First-principles data

According to PBEsol, TiNi4P2 (P4_2/mnm) has a frequency of the lowest Γ-point optical mode (negative values denote imaginary frequencies) of 115.5 cm⁻¹.